Q: What does r2SCAN give for the (001) surface of InTaS2Se2 (P21/c) (9.5 Å film)?
A: The surface formation energy is 0.1 J m-2.

Q: What does PBE give for the (0001) surface of Hg3Li (P63/mmc) (9.6 Å film) (remark: doubtful)?
A: The surface formation energy is 0.4 J m-2.

Task: estimate the r2SCAN result for the (101̄0) surface plane of trigonal CdMg₂O₃ (#164) (d_slab = 10.6 Å) (remark: doubtful: it includes the strain energy of another functional's geometry).
Answer: surface formation energy 2.7 J m-2

Task: estimate the PBE result for the (112̄0) surface plane of trigonal LiSbTe₂ (#164) (d_slab = 8.5 Å) (remark: doubtful: it includes the strain energy of another functional's geometry).
Answer: surface formation energy 0.3 J m-2